First-principles data

| formula | space group | case | method | remark | result |
|---|---|---|---|---|---|
| C2HgN2Se2 | C2/m | at 1 GPa | GLLB-SC | - | electron effective mass 0.73 m_e |
| Sb3S3O | P63/m | - | DFT-r2SCAN | doubtful | density of states within about 0.4 eV of the Fermi level 0.255 states/eV per atom |